Simulation summary

## S diffusion along the Σ9 (221)[1-10] symmetric tilt grain boundary in fcc Ir
DFT (r2SCAN) results
remark: this method missed its lab check
solute segregation energy from the preferred site in bulk iridium (negative for binding): -1.55 eV